BeCd4Te5 in I-4 by r2SCAN with independent particles and G0W0's gap, at 589 nm -> birefringence at 589 nm, if that lies below the direct gap 0.012, refractive index at 589 nm, if that lies below the direct gap 2.91
coloradoite (mercury telluride) by r2SCAN+rVV10 -> formation energy -0.16 eV per atom; vs experiment: formation enthalpy -32.2 kJ/mol (cubic, 298 K)
BaMgIn3 in I-4m2 by r2SCAN meta-GGA -> density 5.70 g/cm³, energy above competing phases -16 meV/atom, cohesive energy 2.69 eV/atom, states at Fermi level 0.32 per eV per atom
CaGd2Te4 in P2/m by r2SCAN+rVV10 -> free path beyond which half of the heat is carried at 300 K by the Boltzmann equation in r2SCAN 29.6 nm, share of the heat-carrying phonons' scattering that is by four-phonon collisions at 300 K by the Boltzmann equation in r2SCAN 8.0 %
BaPd3Sb2 in C2/m by r2SCAN+rVV10 -> ratio of the second-greatest to the greatest of the three principal plasma energies 0.50, share of sunlight that a flat surface absorbs 45 %, transmittance of daylight through a film 200 nm thick 0.00 %, plasmonic quality −ε1/ε2 at 555 nm 0.00, reflectance at 555 nm 40 %, contrast of the reflectance between polarisations at 555 nm 8 points
beta-NaFeO2-type zinc germanium nitride, temperature: 300 by Boltzmann equation in PET-MAD, on a structure that the potential relaxed and DFT didn't -> share of the lattice thermal conductivity that is tunnelling between modes at 300 K by the Boltzmann equation in a learned potential 0.34 %, share of the heat-carrying phonons' scattering that is by four-phonon collisions at 300 K by the Boltzmann equation in a learned potential 3.8 %, free path beyond which half of the heat is carried at 300 K by the Boltzmann equation in a learned potential 460.4 nm, lattice thermal conductivity along a at 300 K by the Boltzmann equation in a learned potential 67.91 W/(m K), lattice thermal conductivity along b at 300 K by the Boltzmann equation in a learned potential 64.08 W/(m K), lattice thermal conductivity along c at 300 K by the Boltzmann equation in a learned potential 73.14 W/(m K)
GdScO3 in Pnma by r2SCAN meta-GGA -> magnetic moment 0.00 μB per atom
CaCu3Ga2 in P6/mmm, (11-20) face by r2SCAN meta-GGA -> surface energy 1.11 J/m²